The (010) surface of TaNbAsP in Imm2 (6.8 Å film) was studied in GGA-PBE, where its work function equals 4.66 eV.

Al4AsP3 in Pm-3m was studied in GFN1-xTB (tight binding), where its transverse speed of sound in a polycrystal equals 3.504 km/s and its elastic Debye temperature equals 453.6 K.

Within GGA-PBEsol, As on the Sb site (As<sub>Sb</sub>) in half-Heusler NbCoSb (1 out of 8) is found to have a lattice constant a of 5.872 Å, a mean distance from the doped site to its 4 nearest neighbours of 2.346 Å and a change in volume per atom of -1.373 %.

CoCu<sub>2</sub> in #164 was studied in revPBE, where its volume equals 11.9 Å³ per atom.